Simulation summary

alpha-Al2O3, Mo dopant on an Al site (Mo(Al)), most favourable atomic arrangement for each defect charge by DD-r²SCAN (remark: not checked against measurements) -> relaxation volume (charge +1, Fermi level at the valence band top) 8.0 Å³, relaxation volume (charge +1, Fermi level at the conduction band bottom) 16.1 Å³
hydroxylated monoclinic HfO2(-111), with 2.3 terminal OH and 2.3 bridging OH per nm², reaction O-H* + Hf(MeCp)2Me(OMe) → O-Hf(MeCp)Me(OMe)* + MeCpH (first ligand exchange), 1.31 nm² cell by r²SCAN+rVV10 (remark: crowded by its periodic images) -> H-C distance at the transition state (a bond that the reaction forms) 1.29 Å, Hf-O distance at the transition state (a bond that the reaction forms) 2.01 Å, O-H distance at the transition state (a bond that the reaction breaks) 1.35 Å, Hf-C distance at the transition state (a bond that the reaction breaks, shortest of 5) 2.63 Å, Hf-C distance at the transition state (a bond that the reaction breaks, longest of 5) 3.63 Å, lower bound on the transition state's imaginary frequency 814 cm-1
a-In-Ga-O (cation ratio In:Ga = 1:2), In atom (neighbours O at 2.13, 2.18, 2.22, 2.25 and 2.26 Å; H at 2.06 Å; nearest metal Ga at 3.08 Å; 2.06 Å from the defect) at an O vacancy holding one H (charge 0; as H on metal; the missing O was bonded to 2 In and 1 Ga; nearest metals Ga at 1.8 Å, In at 2.2 Å, In at 2.3 Å, Ga at 3.0 Å and Ga at 3.4 Å) by LAK on r²SCAN geometries (remark: not checked against measurements; a learned potential made the glass; the isotropic part lacks core polarization; this form is never the stable one in HSE06) -> isotropic ¹¹⁵In hyperfine coupling 68.9 MHz, principal ¹¹⁵In hyperfine value (smallest in size) 61.6 MHz, principal ¹¹⁵In hyperfine value (middle in size) 62.6 MHz, principal ¹¹⁵In hyperfine value (largest in size) 82.6 MHz
Mo (Im-3m, #229), Cr-vacancy complex (V(Mo)–Cr(Mo)), ground-state configuration along the migration path by DFT (PBEsol) (remark: a rival form or path lies close; this method missed its lab check) -> lowest principal value of the elastic dipole (positive if it expands the crystal) -17.4 eV, middle principal value of the elastic dipole (positive if it expands the crystal) -17.4 eV, highest principal value of the elastic dipole (positive if it expands the crystal) -15.9 eV
amorphous Al2O3 on amorphous InGaZn4O7, mean line of the regular O atoms inside the amorphous Al2O3 in a stack by PBEsol ΔSCF on HSE06 geometries (remark: one small model of the interface; includes this model's interface dipole) -> core-level O 1s binding-energy shift (relative to the mean line inside the amorphous InGaZn4O7) 0.50 eV
CH3N(CH3)CH2CH(CH2)O on Al-terminated θ-CuAl2(001) by RPBE//rev-vdW-DF2 (remark: the same calculation in rev-vdW-DF2 missed its lab check; the surface itself rearranges) -> formation energy (against CH4(g), H2O(g), NH3(g) and H2(g)) 4.86 eV
the reaction CuI* + Zn* → ZnI* + Cu* on Cu(111) by harmonic transition-state theory on r²SCAN+rVV10//rev-vdW-DF2 (remark: the same calculation in rev-vdW-DF2 missed its lab check on barriers; no saddle, and the path may rise further) -> log10 of the forward rate constant in s⁻¹ (200 °C, per site at unit coverages) 10.0, log10 of the forward rate constant in s⁻¹ (300 °C, per site at unit coverages) 10.6, log10 of the forward rate constant in s⁻¹ (400 °C, per site at unit coverages) 11.0, log10 of the backward rate constant in s⁻¹ (300 °C, per site at unit coverages) 13.1
AlH2(Me-amd)* decomposition to AlH2* and Me-amd* over Al/Ir-terminated IrAl(110), Me-amd: N,N'-dimethylacetamidinate by optB88-vdW//rev-vdW-DF2 (remark: this method puts whole depositions too far uphill; a bond is so stretched that an adsorbate may be little more than its pieces) -> reaction energy (each species adsorbed separately) 0.96 eV
reaction AlH(CH3)I(a) → Al(CH3)I(a) + H(a) on Al-terminated γ-TiAl(110) by RPBE//rev-vdW-DF2 (remark: this method puts whole depositions too far uphill) -> reaction energy (each species adsorbed separately) -0.42 eV
dried amorphous SiO2, with strained, exposed Si and 1.4 free OH per nm², C atom (bonded to 3 H and C; 2.2 Å above the adsorbate-free surface's top heavy atom) of intact adsorbed iPrOH, coverage 0.69 per nm² by HSE06 ΔSCF on r²SCAN+rVV10 geometries (remark: its lab check passed, but had no case like this; one small patch, and a learned potential made the glass; the surface is metastable, as it has a lower form; at best metastable, as a reacted form is lower) -> core-level C 1s binding energy (from the vacuum level of the adsorbate-free surface, calibrated to one measured line) 292.00 eV
cubic Y2O3 (Ia-3), vacancy of O, net spin 0 μB at charge 0 and 1 μB at charge -1 by DD-r²SCAN (remark: the host also self-traps holes; such values missed their lab check) -> vertical emission energy if radiative (hole capture at charge -1) 5.27 eV
vacancy-compensated Sr-doped Pca2₁ Hf0.75Zr0.25O2, Sr on 6.25% of cation sites and vacancies on 3.12% of O sites, zero stress, single Hf23Zr7Sr2O62 SQS, single domain, axis 1 ∥ long axis, axis 3 ∥ P (fluorite reference) by DFT-LDA (remark: not checked against measurements) -> piezoelectric constant e33 -1.55 C/m², piezoelectric constant e31 -0.93 C/m², piezoelectric constant e32 -1.62 C/m², piezoelectric constant e15 -0.15 C/m², piezoelectric constant e24 0.57 C/m²